Calculated properties

[revPBE0] BeTe in F-43m, +0.75% shear strain between [110] and [001]: calculated E_g^dir = 5.138 eV, elastic strain energy = 0.223 meV/atom, stress in shear = 0.389 GPa; vs expt.: unstrained BeTe (zinc blende, F-43m): smallest direct gap 4.1 eV (300 K, optical reflection)
[optB88-vdW] Ca₄CdAs in P4/mmm: E_form = -0.6 eV atom⁻¹
[r2SCAN+D3(BJ)] CdHg3O4 in Pm (remark: without LO-TO splitting): highest phonon wavenumber at q = 0 (without LO–TO splitting) = 586 cm-1
[PET-OMat-S (machine-learned potential)] Pt7Ni2 in P-31m (remark: without LO-TO splitting): highest phonon wavenumber at q = 0 (without LO–TO splitting) = 202 cm-1
[r2SCAN+SOC] Y₂TiRh₃ in P4/mmm: E_form = -0.8 eV atom⁻¹
[PBEsol] MgYCu₂ in P6₃/mmc (remark: without LO-TO splitting): highest phonon wavenumber at q = 0 (without LO–TO splitting) = 271 cm-1
[GLLB-SC] Sc2GaN3 in P-3m1: orientationally averaged effective hole mass (harmonic average) = 0.790 m0
[PET-OMAD-S (machine-learned potential)] Zr₂SiN in R-3m: wavenumber of the lowest-lying optical phonon at the Brillouin zone centre (negative if imaginary) = 131.3 cm-1